Computed values

NbZr2HfN4 in R-3m | r²SCAN | enthalpy of formation -1.73 eV/atom
Au8Pt4La in I4/mmm | r²SCAN | enthalpy of formation -0.31 eV/atom
Ta4NiP in P4/mcc | MACE-MPA-0 (machine-learned potential) | enthalpy of formation -0.45 eV/atom
ZnGe2O5 in C2/c | GGA-PBEsol | enthalpy of formation -1.67 eV/atom